Calculated properties

Within DFT-r2SCAN, Cu3Mn3Te8 (space group R-3m, #166) is found to have a (ρλ)_max (worst transport axis) of 20.4 ×10⁻¹⁶ Ω m² and a transport spin polarization of 52 %.
Within DFT-r2SCAN, Al3PtY2 (space group R-3m, #166) is found to have a (ρλ)_max (worst transport axis) of 17.1 ×10⁻¹⁶ Ω m².
Within r²SCAN+rVV10, Bi2CoIn6 (space group P-62m, #189) is found to have a (ρλ)_max (worst transport axis) of 21.2 ×10⁻¹⁶ Ω m².
Within DFT-r2SCAN, Al3C3Hf4Nb2 (space group C2/c, #15) is found to have a (ρλ)_max (worst transport axis) of 26.8 ×10⁻¹⁶ Ω m².
Within r²SCAN+rVV10, PdSbSnSr (space group Cmcm, #63) is found to have a (ρλ)_max (worst transport axis) of 34.8 ×10⁻¹⁶ Ω m².
Ta2Si (space group Pnma) was studied in DFT-r2SCAN, where its (ρλ)_max (worst transport axis) equals 28.4 ×10⁻¹⁶ Ω m².
Within DFT-r2SCAN, Ge3La2Ni (space group Pmm2, #25) is found to have a (ρλ)_max (worst transport axis) of 41.4 ×10⁻¹⁶ Ω m².
Au6YZn6 (space group P6/mmm, #191) was studied in DFT-r2SCAN, where its (ρλ)_max (worst transport axis) equals 19.8 ×10⁻¹⁶ Ω m².
Within DFT-r2SCAN, RhTaV2 (space group Ama2, #40) is found to have a (ρλ)_max (worst transport axis) of 16.1 ×10⁻¹⁶ Ω m².
Within DFT-r2SCAN, La3Fe2Sn4 (space group C2/m) is found to have a (ρλ)_max (worst transport axis) of 52.1 ×10⁻¹⁶ Ω m².
C4TaZr3 (space group Cmmm, #65) was studied in DFT-r2SCAN, where its (ρλ)_max (worst transport axis) equals 15.0 ×10⁻¹⁶ Ω m².
Within DFT-r2SCAN, Cd2RhSr (space group Cmcm, #63) is found to have a (ρλ)_max (worst transport axis) of 30.3 ×10⁻¹⁶ Ω m².
LaPd5Y4 (space group P4/mmm, #123) was studied in DFT-r2SCAN, where its (ρλ)_max (worst transport axis) equals 20.2 ×10⁻¹⁶ Ω m².
Ta3V8Zr (space group P3m1, #156) was studied in DFT-r2SCAN, where its (ρλ)_max (worst transport axis) equals 17.9 ×10⁻¹⁶ Ω m².
Al2CFe4Mn2 (space group P4/mmm, #123) was studied in DFT-r2SCAN, where its (ρλ)_max (worst transport axis) equals 14.4 ×10⁻¹⁶ Ω m² and its transport spin polarization equals 51 %.
Within DFT-r2SCAN, MoNbTa14 (space group Cmmm, #65) is found to have a (ρλ)_max (worst transport axis) of 9.27 ×10⁻¹⁶ Ω m².
Hf2RhV2 (space group I4/mmm, #139) was studied in DFT-r2SCAN, where its (ρλ)_max (worst transport axis) equals 33.2 ×10⁻¹⁶ Ω m².
PdSbU (space group P63/mmc, #194) was studied in DFT-r2SCAN, where its (ρλ)_max (worst transport axis) equals 73.5 ×10⁻¹⁶ Ω m² and its transport spin polarization equals 76 %.
Within DFT-r2SCAN, Ca2NiP2 (space group C2/m, #12) is found to have a (ρλ)_max (worst transport axis) of 169 ×10⁻¹⁶ Ω m².
Within DFT-r2SCAN, AlCu2S2Se (space group Cc, #9) is found to have a (ρλ)_max (worst transport axis) of 35.1 ×10⁻¹⁶ Ω m².
Within DFT-r2SCAN, Au3La2Pt2 (space group C2/m, #12) is found to have a (ρλ)_max (worst transport axis) of 30.3 ×10⁻¹⁶ Ω m².
Within DFT-r2SCAN, Ge2Ni5Sr (space group Immm, #71) is found to have a (ρλ)_max (worst transport axis) of 19.5 ×10⁻¹⁶ Ω m².
AlCrNi14 (space group P4/mmm, #123) was studied in DFT-r2SCAN, where its (ρλ)_max (worst transport axis) equals 13.7 ×10⁻¹⁶ Ω m² and its transport spin polarization equals 18 %.
BaRh6As4 (space group P-6m2) was studied in DFT-r2SCAN, where its (ρλ)_max (worst transport axis) equals 19.3 ×10⁻¹⁶ Ω m².
Within DFT-r2SCAN, Ag2Sn3Sr3 (space group Cmcm, #63) is found to have a (ρλ)_max (worst transport axis) of 50.7 ×10⁻¹⁶ Ω m².
Within DFT-r2SCAN, In2TaTi3 (space group P-3m1, #164) is found to have a (ρλ)_max (worst transport axis) of 28.7 ×10⁻¹⁶ Ω m².
Within DFT-r2SCAN, Ga3Mg3Sc2 (space group Pm, #6) is found to have a (ρλ)_max (worst transport axis) of 23.6 ×10⁻¹⁶ Ω m².
NbRu3Ta6 (space group P21/m, #11) was studied in DFT-r2SCAN, where its (ρλ)_max (worst transport axis) equals 18.3 ×10⁻¹⁶ Ω m².
Within DFT-r2SCAN, CaLa2Pd3 (space group P4/mmm) is found to have a (ρλ)_max (worst transport axis) of 15.3 ×10⁻¹⁶ Ω m².
InLa12Si5 (space group Immm, #71) was studied in DFT-r2SCAN, where its (ρλ)_max (worst transport axis) equals 58.4 ×10⁻¹⁶ Ω m² and its transport spin polarization equals -16 %.
AlMo2Si3 (space group P1, #1) was studied in DFT-r2SCAN, where its (ρλ)_max (worst transport axis) equals 42.6 ×10⁻¹⁶ Ω m².
SiY2Zn3 (space group Pmc21, #26) was studied in DFT-r2SCAN, where its (ρλ)_max (worst transport axis) equals 98.2 ×10⁻¹⁶ Ω m².